DFT results

compound	symmetry	case	theory	result
NaAuC2N2	R-3	at 7.5 GPa	optB88-vdW	calculated min. direct gap 0.397 eV
BiSb	Pm-3m	-	PBE	cell volume per atom 29.5 Å3/atom